Simulation summary

Formula	Space group	Theory	Remark	Largest atomic moment [μB]	Magnetisation [T]	Size of the spin polarisation at Fermi level [%]	Lead of parallel spins over the best other order [meV per magnetic atom]
Co5Al6	Immm	r²SCAN	the magnetic order is undecided	0.52	0.00	0.00	-3
CoRhAs	Pnma	GGA-PBEsol	-	0.63	0.00	0.00	-8